MACE-MPA-0 (machine-learned potential) predicts that antiperovskite La3AlN (Pm-3m) has a volume per atom of 26 Å³/atom. PBE+D4 predicts that cubic diamond (carbon) (+0.8% uniaxial strain along [001]) has an effective mass of electrons of 0.40 mₑ. As measured, unstrained C (diamond, Fd-3m) has an electron mass of 0.386 m_e (single crystal, conductivity, time-resolved cyclotron resonance).